{"compound": "tetragonal Al3 C1 W8", "space_group": "No. 89", "method": "PBEsol", "V/N [A^3/atom]": 14.2}
{"compound": "rhombohedral Al4 As4 In1 Sb1", "space_group": "No. 160", "system": "+1% (11-20) biaxial strain", "method": "LDA", "elastic strain energy [meV atom⁻¹]": 2.097, "average in-plane stress (σxx + σyy)/2 (tensile > 0) [GPa]": 1.357}